Simulation summary

crystal	space group	system	functional	remark	defect formation energy [eV]
rhombohedral AlScCl6	R3	neutral aluminum on the scandium site, pure-element reservoirs, 32-atom supercell	MACE-MPA-0+D3(BJ) (machine-learned potential)	-	2.48
InGa6AlN8	F-43m	neutral In interstitial, 32-atom cell, from the pure elements	HSE	doubtful: it includes the strain energy of another functional's geometry	10.36
orthorhombic Al3InAs3Sb	Amm2	neutral aluminum vacancy defect (next to 2 As and 2 Sb), pure-element reservoirs, 32-atom supercell	HSE	doubtful: it includes the strain energy of another functional's geometry	3.70
monoclinic BiP	P2/m	neutral bismuth vacancy defect, bismuth-rich, 32 atoms/cell	PET-OMat-S (machine-learned potential)	doubtful: it relaxed to a cell whose proportions differ from the given one's by over 8%	1.17
Sc2Ru12P7	P-6	neutral P vacancy (5-fold site), 42-atom cell, from the pure elements	HSE	doubtful: it includes the strain energy of another functional's geometry	5.53
Sr5InGa5	P-6m2	neutral Ga vacancy (4-fold site), 33-atom cell, from the pure elements	r²SCAN	-	1.37
RhPt2Zn	Cmmm	neutral Zn vacancy, 32-atom cell, from the pure elements	r²SCAN	-	1.76
monoclinic Pb2Cs2STe2	C2/m	neutral lead vacancy defect, pure-element reservoirs, 28-atom supercell	LDA	doubtful: it includes the strain energy of another functional's geometry	1.28
tetragonal Ga3Co2V	P4/mmm	neutral vanadium on the cobalt site, pure-element reservoirs, 24-atom supercell	PET-OMat-S (machine-learned potential)	-	1.03
monoclinic AgRbCsSb	P2_1/m	neutral cesium vacancy defect, pure-element reservoirs, 32-atom supercell	GGA-PBEsol	-	1.55
tetragonal RhTaZr2	P4/mmm	neutral rhodium on the zirconium site, pure-element reservoirs, 32-atom supercell	optPBE-vdW	doubtful: it includes the strain energy of another functional's geometry	-0.08
Pt4PdS8	R-3m	neutral Pd interstitial, 26-atom cell, from the pure elements	PET-OMAD-S (machine-learned potential)	-	-0.55
tetragonal Pd5Nb4	I4/mmm	neutral palladium vacancy defect (next to 6 Nb and 6 Pd), niobium-rich, 27 atoms/cell	OFR2	doubtful: it includes the strain energy of another functional's geometry	1.63
trigonal PtSnNbS6	P3m1	neutral interstitial tin, pure-element reservoirs, 36-atom supercell	rev-vdW-DF2	doubtful: it includes the strain energy of another functional's geometry	0.65
monoclinic BiSc4Se2	P2_1/m	neutral scandium vacancy defect (8-fold site), pure-element reservoirs, 28-atom supercell	GGA-PBEsol	-	1.48
triclinic Al3GaN4	P-1	neutral nitrogen vacancy defect (site 2 of 5), pure-element reservoirs, 32-atom supercell	r²SCAN	-	6.20